Computed values

[PBEsol + transition-state theory with r2SCAN vibrations] RhSi (Pnma), Rh on Si's site paired with one Si vacancy (remark: the same calculation in r2SCAN missed its lab check on diffusion in compounds; a lower path may exist): log10 D_d ∥ c (defect diffusivity in cm²/s, T = 300 °C) = -16.0
[RPBE + transition-state theory with r2SCAN vibrations] Al3Ni (Pnma, #62), point defect Ni_{i} (remark: the same calculation in r2SCAN missed its lab check on diffusion in compounds): base-10 logarithm of the b-axis defect diffusivity in cm²/s at 300 °C = -8.7
[PBEsol + transition-state theory with r2SCAN vibrations] iridium monosilicide (IrSi) (Pnma, #62), silicon-on-iridium-site plus iridium monovacancy pair (remark: the same calculation in r2SCAN missed its lab check on diffusion in compounds; the perfect crystal would probably distort at 0 K; a lower path may exist; the crystal distorts easily, so it may depend on the cell): base-10 logarithm of the b-axis defect diffusivity in cm²/s at 300 °C = -25.0
[r2SCAN + transition-state theory with r2SCAN vibrations] Al2Ca (Fd-3m), Ca on Al's site paired with one Al vacancy (remark: this method missed its lab check on diffusion in compounds): log10 of the defect diffusion coefficient in cm²/s at 300 °C = -13.0
[r2SCAN + transition-state theory with r2SCAN vibrations] zirconium monosilicide (ZrSi) (Cmcm, #63), point defect Va_{Si} (remark: this method missed its lab check on diffusion in compounds; a lower path may exist): base-10 logarithm of the b-axis defect diffusivity in cm²/s at 300 °C = -44.0
[RPBE + transition-state theory with r2SCAN vibrations] vacancy left by removing one Ti atom from the Si/Ti-terminated (001) surface of FeB-type TiSi, ideal bulk truncation, energetically most favorable termination (remark: the same calculation in r2SCAN missed its lab check on pure metals' adatoms; a lower path may exist; uses lower magnetic states in which it wasn't relaxed; this ideal face wouldn't be stable in equilibrium): decimal logarithm of the defect diffusivity in cm²/s for surface migration across [010] at 300 °C = -22.7, log10(δD_s / cm³ s⁻¹) at 100 °C across [010], stoichiometric crystal = -52.8, log10(δD_s / cm³ s⁻¹) at 300 °C across [010], stoichiometric crystal = -36.6, log10(δD_s / cm³ s⁻¹) at 400 °C across [010], stoichiometric crystal = -32.1
[r2SCAN + transition-state theory with r2SCAN vibrations] Al2Sc (Fd-3m, #227), scandium-on-aluminum-site plus aluminum monovacancy pair (remark: this method missed its lab check on diffusion in compounds): log10 of the defect diffusion coefficient in cm²/s at 300 °C = -12.7
[r2SCAN + transition-state theory with r2SCAN vibrations] adatom of aluminum on the Al-terminated (11-1) facet of the C2/m phase of CuAl, lowest-energy p(1×1) displacement pattern found for the top atoms, Miller indices for β = 125° (remark: this method missed its lab check on pure metals' adatoms; its lowest form is Al vacancy plus 2 × Al adatom; a lower form of the defect may exist; this form of the face wouldn't be stable in equilibrium; the path runs obliquely to this direction): lg D_defect (D in cm²/s, 300 °C, along [1-10]) = -10.1
[r2SCAN + transition-state theory with r2SCAN vibrations] Si monovacancy on the Si termination of MnP-type NiSi(011), ideal bulk truncation, energetically most favorable termination (remark: this method missed its lab check on pure metals' adatoms; a lower path may exist): decimal logarithm of the defect diffusivity in cm²/s for surface migration across [100] at 300 °C = -13.3, log10(δD_s / cm³ s⁻¹) at 100 °C across [100], stoichiometric crystal = -37.4, log10(δD_s / cm³ s⁻¹) at 300 °C across [100], stoichiometric crystal = -27.7, log10(δD_s / cm³ s⁻¹) at 400 °C across [100], stoichiometric crystal = -25.0
[r2SCAN + transition-state theory with r2SCAN vibrations] adsorbed Rh atom on fcc-Rh(100), without surface reconstruction (remark: this method missed its lab check; may include the magnetism of the slab's underside; uses lower magnetic states in which it wasn't relaxed): log10 of the defect diffusion coefficient in cm²/s at 300 °C = -10.8, log10 of the surface mass-transfer diffusivity δD in cm³/s at 100 °C = -32.2, log10 of the surface mass-transfer diffusivity δD in cm³/s at 300 °C = -24.4, log10 of the surface mass-transfer diffusivity δD in cm³/s at 400 °C = -22.3
[r2SCAN + transition-state theory with r2SCAN vibrations] palladium monosilicide (PdSi) (Pnma, #62), palladium-on-silicon-site plus silicon monovacancy pair (remark: this method missed its lab check on diffusion in compounds; a lower path may exist): log10 of the defect diffusion coefficient along the a axis in cm²/s at 300 °C = -12.0
[RPBE + transition-state theory with r2SCAN vibrations] LaSi2 (I41/amd), interstitial Si (remark: the same calculation in r2SCAN missed its lab check on diffusion in compounds; a lower path may exist): log10 D_d ∥ c (defect diffusivity in cm²/s, T = 300 °C) = -7.6
[PBEsol + transition-state theory with r2SCAN vibrations] Al adatom on Al/Ta-terminated D022 Al3Ta(112), without surface reconstruction (remark: the same calculation in r2SCAN missed its lab check on pure metals' adatoms; uses lower magnetic states in which it wasn't relaxed): decimal logarithm of the defect diffusivity in cm²/s for surface migration across [11-1] at 300 °C = -5.7, log10(δD_s / cm³ s⁻¹) at 100 °C across [11-1], stoichiometric crystal = -23.5, log10(δD_s / cm³ s⁻¹) at 300 °C across [11-1], stoichiometric crystal = -18.7, log10(δD_s / cm³ s⁻¹) at 400 °C across [11-1], stoichiometric crystal = -17.4
[PBEsol + transition-state theory with r2SCAN vibrations] HfSi2 (Cmcm), Hf on Si's site paired with one Si vacancy (remark: the same calculation in r2SCAN missed its lab check on diffusion in compounds): log10 D_d ∥ c (defect diffusivity in cm²/s, T = 300 °C) = -13.3
[PBEsol + transition-state theory with r2SCAN vibrations] YSi (Cmcm), interstitial Y (remark: the same calculation in r2SCAN missed its lab check on diffusion in compounds): base-10 logarithm of the b-axis defect diffusivity in cm²/s at 300 °C = -14.3
[RPBE + transition-state theory with r2SCAN vibrations] zirconium trialuminide (Al3Zr) (I4/mmm, #139), point defect Zr_{i}, D0_23 structure (remark: the same calculation in r2SCAN missed its lab check on diffusion in compounds; its lowest form is Zr on Al's site plus Al interstitial; a lower path may exist): log10 D_d ∥ c (defect diffusivity in cm²/s, T = 300 °C) = -34.6